DFT results

HSE06 gives a Bi dopant on a S site (site 3 of 3) in CdS3TeZn3 in No. 8 (1 out of 12) a calculated maximum gap around the Fermi energy of 0.777 eV and a calculated energy gap between occupied and unoccupied states of 0.000 eV. In the lab, undoped ZnS (4H, P63mc) shows a band gap of 3.85 eV. HSE06 predicts that a W dopant on a Zn site (site 1 of 2) in 4H-zinc sulphide (1 out of 16) has a calculated maximum gap around the Fermi energy of 2.152 eV and a calculated energy gap between occupied and unoccupied states of 0.763 eV.